Calculations on cubic MnRh<sub>2</sub>Lu (Fm-3m) (using the MnRh<sub>2</sub>Ti cell parameters) with PBE yield a density of states within about 0.2 eV of the Fermi level of 0.425 states/eV per atom, a mean Fermi velocity of 2.854 10⁵ m/s, a spin polarisation near the Fermi level of 37.32 % and a largest spin moment on one atom of 3.591 μB.
With WC, we obtain for wurtzite GaSb (at 2 GPa) a volume of 28 Å³ per atom.
Calculations on trigonal CuAlTe<sub>2</sub> (P3m1) (at 4 GPa) with PBEsol yield a lowest optical phonon at the zone centre (negative if imaginary) of 21.85 cm⁻¹.
Calculations on rhombohedral InGa<sub>3</sub>P<sub>4</sub> (R3m) (+3% (0001) biaxial strain) with MS2 yield a calculated band gap of 1.2 eV.